Calculated properties

Compound & Symmetry & System & Method & Remark & Substitution energy [eV] \\
\hline
monoclinic W$_2$Nb$_2$S$_5$Se$_3$ & Pm & P replacing Se (P$_{Se}$) (site 1 of 3), 1 out of 6 & rVV10 & - & 1.42 \\
rhombohedral Ca$_3$LiSbO$_6$ & R-3c & Sn replacing Sb (Sn$_{Sb}$), 1 out of 4 & HSE & - & 2.87 \\
tetragonal La$_3$Zn$_2$ intermetallic & I4/mmm & Gd replacing La (Gd$_{La}$) (13-fold site), 1 out of 15 & MACE-MPA-0 (machine-learned potential) & - & 0.02 \\
trigonal MoZrSe$_3$Te & P3m1 & As replacing Se (As$_{Se}$) (site 2 of 3), 1 out of 12 & SCAN+rVV10 & doubtful: it includes the strain energy of another functional's geometry & 1.31 \\
stannite Cu2HgSnSe4 & I-42m & Ru substituting for Cu, 1 in 8 & r2SCAN+rVV10 & doubtful: it includes the strain energy of another functional's geometry & 2.27 \\
orthorhombic Cu$_3$AsTe$_4$ & Pmn2$_1$ & Sb replacing As (Sb$_{As}$), 1 out of 4 & GGA-PBEsol & - & -0.11 \\
monoclinic palladium nickel silicide (Pd$_3$NiSi$_4$) & Pm & Zn replacing Si (Zn$_{Si}$) (site 2 of 4), 1 out of 16 & r²SCAN & - & -0.20 \\
trigonal MoWSe$_3$Te & P-3m1 & Sb replacing Te (Sb$_{Te}$), 1 out of 8 & r2SCAN+D3(BJ) & - & 1.19 \\
Ba2Al & I4/mmm & Pb substituting for Al, 1 in 9 & optB88-vdW & doubtful: it includes the strain energy of another functional's geometry & -0.72 \\
D019 InNi$_3$ & - & Sb replacing In (Sb$_{In}$), 1 out of 6 & AM05 & doubtful: it includes the strain energy of another functional's geometry & -0.71 \\
tetragonal LaPdIn$_4$Ga$_2$ intermetallic & P4/mmm & Mg replacing In (Mg$_{In}$), 1 out of 16 & r2SCAN+SOC & doubtful: it includes the strain energy of another functional's geometry & -0.35 \\
enargite Cu$_3$AsS$_4$ & - & Co replacing As (Co$_{As}$), 1 out of 4 & GGA-PBEsol & - & -0.33 \\
MgNbGa2 & P4/mmm & Al substituting for Mg, 1 in 8 & r²SCAN & - & -0.08 \\
monoclinic Ga$_3$In$_3$PSb$_5$ & Cm & Cd replacing In (Cd$_{In}$) (next to 1 P and 3 Sb), 1 out of 9 & r2SCAN+SOC & doubtful: it includes the strain energy of another functional's geometry & 0.41 \\
In5S7 & C2/m & Se substituting for S (site 3 of 4), 1 in 21 & HSE & - & 0.10 \\
cubic MgRhPdZn intermetallic & F-43m & Ca replacing Mg (Ca$_{Mg}$), 1 out of 8 & HSE & doubtful & 1.07 \\
tetragonal zirconium monosulfide & P4/nmm & Mg replacing Zr (Mg$_{Zr}$), 1 out of 16 & MACE-MPA-0 (machine-learned potential) & - & 0.73 \\
rhombohedral Zn$_6$Hg$_2$S$_5$Se$_3$ & R3m & As replacing Se (As$_{Se}$) (site 1 of 3), 1 out of 9 & r²SCAN & - & 2.06 \\
tetragonal magnesium bismuth oxide (MgBi$_2$O$_6$) & P4$_2$/mnm & Re replacing Bi (Re$_{Bi}$), 1 out of 8 & HSE & doubtful: it includes the strain energy of another functional's geometry & -3.54 \\
hexagonal AgCuGa intermetallic & P-6m2 & In replacing Ga (In$_{Ga}$), 1 out of 12 & r²SCAN & - & 0.27 \\
orthorhombic francium beryllium selenide (Fr$_2$BeSe$_2$) & Ibam & Al replacing Be (Al$_{Be}$), 1 out of 6 & PET-MAD-S 1.6 (machine-learned potential) & - & 0.07 \\
rhombohedral NaK$_2$SbCl$_6$ & R3 & Sr replacing K (Sr$_{K}$) (site 2 of 2), 1 out of 8 & GGA-PBEsol & doubtful: a missing or small moment may come from starting with too little spin, or none & -0.18 \\
triclinic lanthanum gold germanide (LaAu$_3$Ge) & P1 & Sb replacing Ge (Sb$_{Ge}$), 1 out of 7 & GGA-PBEsol & - & 0.20 \\
1T-platinum diselenide & P-3m1 & Rh replacing Pt (Rh$_{Pt}$), 1 out of 9 & PET-OMAD-S (machine-learned potential) & doubtful: it includes the strain energy of another functional's geometry & -0.28 \\
C15 NbCr2 & Fd-3m & As substituting for Cr, 1 in 16 & MACE-MPA-0 (machine-learned potential) & - & -0.98 \\
hexagonal scandium molybdenum arsenide (Sc$_6$MoAs$_2$) & P-62m & Mn replacing Sc (Mn$_{Sc}$) (12-fold site), 1 out of 18 & HSE & - & 0.67 \\
trigonal calcium copper zinc phosphide (Ca$_3$Cu$_2$Zn$_2$P$_4$) & P-3m1 & Sb replacing P (Sb$_{P}$) (3-fold site), 1 out of 12 & LDA & doubtful: it includes the strain energy of another functional's geometry & 1.11 \\
orthorhombic Y$_2$Pd$_5$Cu$_5$ intermetallic & Pmmm & Cd replacing Pd (Cd$_{Pd}$) (next to 4 Cu, 5 Pd and 3 Y), 1 out of 10 & r2SCAN+rVV10 & - & 0.84 \\
monoclinic Au$_7$Al$_5$ intermetallic & C2/m & Si replacing Al (Si$_{Al}$) (12-fold site), 1 out of 15 & GGA-PBEsol & - & 0.84 \\
trigonal LaSc$_3$Al$_8$ intermetallic & P3m1 & Hf replacing Sc (Hf$_{Sc}$) (next to 12 Al, 1 La and 3 Sc), 1 out of 9 & r2SCAN+SOC & doubtful: it includes the strain energy of another functional's geometry & 0.21 \\
cubic SrCu$_4$Sn intermetallic & F-43m & Ag replacing Cu (Ag$_{Cu}$), 1 out of 16 & SCAN+rVV10 & doubtful: it includes the strain energy of another functional's geometry & -0.05 \\
orthorhombic HfZr$_5$In$_6$ intermetallic & Immm & Ta replacing Zr (Ta$_{Zr}$) (site 3 of 3), 1 out of 15 & r²SCAN & - & 1.22 \\